Simulation summary

Calculations on Al on Ge's site next to P on Ge's site in alpha-quartz GeO2 (space group P3121) (charge 0, atom: Al with 4 O at 1.72 to 1.81 Å, part of the defect) with HSE06 ΔSCF on r2SCAN geometries (remark: such values missed their lab check, which had only other elements) yield an Al 2p core-level binding energy shift relative to substitutional Al on the Ge site in charge state -1 of 1.10 eV. With HSE06 ΔSCF on r2SCAN geometries, we obtain for a tellurium–hydrogen defect pair (Te_As–H_i) in zinc-blende AlAs (space group F-43m) (charge 0, atom: Al with 1 H at 1.67 Å, 3 As at 2.43 Å and 1 Te at 3.13 Å, 1.7 Å from the defect) (remark: such values missed their lab check, which had only other elements; one k-point can split like atoms by about 0.3 eV) an Al 2p core-level binding energy shift from the defect-free crystal of -0.35 eV. Calculations on a chlorine–fluorine defect pair (Cl_O–F_O) in sapphire (Al2O3) (charge -2, atom: Al with 1 F at 1.78 Å, 2 O at 1.94 to 2.07 Å, 1 Al at 2.31 Å and 1 Cl at 2.48 Å, part of the defect) with r2SCAN ΔSCF (remark: such values missed their lab check, which had only other elements) yield an Al 2p core-level binding energy shift from the defect-free crystal of -3.83 eV, an Al 2p BE shift due to initial-state effects, relative to the perfect lattice of -2.99 eV and a final-state contribution to the Al 2p core-level shift relative to the perfect crystal of -0.84 eV. Calculations on an Al atom (bonded to 4 O at 1.76 to 2.19 Å and 1 S at 2.16 Å; bonded to the added S; 3.1 Å into the amorphous Al2O3 from the interface) at an O vacancy with added S (charge 0; 5.3 Å into the amorphous Al2O3 from the interface) in a stack of amorphous Al2O3/amorphous InGaZnO4 heterostructure with PBEsol ΔSCF on HSE06 geometries (remark: atoms' shifts narrowly missed their lab check; one small model of the interface; the frozen core made Al's shifts 12% off in test molecules) yield an E_B(Al 2p, with defect) − E_B(Al 2p, same atom without defect) of -0.30 eV, an Al 2p initial-state shift referenced to the same atom without the defect of -0.01 eV and a final-state contribution to the Al 2p core-level shift relative to the same atom without the defect of -0.29 eV. With r2SCAN ΔSCF on HSE06 geometries, we obtain for an Al atom (bonded to 4 N at 1.89 to 1.92 Å; 5.6 Å from the defect's centre; 3.9 Å into the Al0.25Ga0.75N from the interface at the N face (000-1) of Al0.25Ga0.75N) at interstitial H (charge +1; 5.1 Å into the Al0.25Ga0.75N from the interface at the N face (000-1) of Al0.25Ga0.75N) in a stack of SiO2/Al0.25Ga0.75N structure with polar interfaces (remark: atoms' shifts narrowly missed their lab check; one small model of the interface; the frozen core made Al's shifts 12% off in test molecules; not converged with the cell's size) an Al 2p XPS chemical shift relative to the average binding energy inside defect-free Al0.25Ga0.75N of 0.15 eV. Calculations on an Al atom (bonded to 4 O at 1.73 to 1.85 Å; 2.5 Å from the defect's centre; 5.1 Å into the amorphous Al2O3 from the interface) at an O vacancy with added F (charge +1; 5.1 Å into the amorphous Al2O3 from the interface) in a stack of amorphous Al2O3/amorphous In3GaZn2O8 heterostructure with PBEsol ΔSCF on HSE06 geometries (remark: atoms' shifts narrowly missed their lab check; one small model of the interface; the frozen core made Al's shifts 12% off in test molecules) yield an Al 2p chemical shift from the average binding energy in the bulk-like region of the amorphous Al2O3 in the absence of the defect of 0.46 eV, an initial-state term of the Al 2p XPS chemical shift, measured from the mean peak position within the amorphous Al2O3 layer of the model without the defect of 0.37 eV and a screening contribution to the Al 2p binding-energy shift with respect to the average inside the a-Al2O3 without the defect of 0.09 eV. With r2SCAN ΔSCF on HSE06 geometries, we obtain for an Al atom (bonded to 3 O at 1.68 to 1.79 Å and 1 H at 1.69 Å; bonded to the added H; 1.2 Å into the amorphous Al2O3 from the interface) at an O vacancy with added H (charge +1; 1.1 Å into the amorphous Al2O3 from the interface) in a stack of amorphous Al2O3 on amorphous SiO2 (remark: atoms' shifts narrowly missed their lab check; one small model of the interface; the frozen core made Al's shifts 12% off in test molecules) an Al 2p chemical shift from the average binding energy in the bulk-like region of the amorphous Al2O3 in the absence of the defect of 0.82 eV. With HSE06 ΔSCF on r2SCAN geometries, we obtain for Al on Sc's site next to Zr on Sc's site in cubic Sc2O3 (space group Ia-3) (charge +1, on the Sc site with 6 O at 2.12 Å and the Sc site with 6 O at 2.08 to 2.16 Å, atom: Al with 6 O at 1.94 to 2.01 Å, part of the defect) (remark: such values missed their lab check, which had only other elements) an Al 2p core-level binding energy shift relative to substitutional Al on the Sc site in charge state 0 of 0.25 eV. Calculations on an Al atom (bonded to 3 N at 1.86 Å; 2.1 Å from the defect's centre; 4.0 Å into the Al0.25Ga0.75N from the interface at the Ga face (0001) of GaN) at an N vacancy (charge +1; 6.1 Å into the Al0.25Ga0.75N from the interface at the Ga face (0001) of GaN) in a stack of Al0.25Ga0.75N coherently grown on (0001)-oriented GaN with HSE06 ΔSCF (remark: atoms' shifts narrowly missed their lab check; one small model of the interface; the alloy is an ordered stand-in; the frozen core made Al's shifts 12% off in test molecules) yield an E_B(Al 2p, with defect) − E_B(Al 2p, same atom without defect) of 0.87 eV. With HSE06 ΔSCF on r2SCAN geometries, we obtain for a germanium–vacancy defect pair (Ge_Al–Va_N) in wurtzite AlN (charge -2, atom: Al with 3 N at 1.88 to 1.91 Å and 1 Ge at 2.36 Å, 2.4 Å from the defect) (remark: such values missed their lab check, which had only other elements) an Al 2p core-level binding energy shift from the defect-free crystal of -1.57 eV.